Calculated properties

bare alpha-quartz SiO2 (0001) with bridging-oxygen (siloxane) termination, reaction Ta(NMe2)5 → Ta(NMe2)4* + NMe2* (dissociative adsorption), cell area 1.44 nm²
functional: r²SCAN+rVV10
remark: charges from the smooth valence density
Bader partial charge q of the Si reaction center in the transition state: 3.17 e
Bader partial charge q of the O reaction center in the transition state: -1.50 e
Bader partial charge q of the Ta reaction center in the transition state: 2.59 e
Bader partial charge q of the N reaction center in the transition state: -1.54 e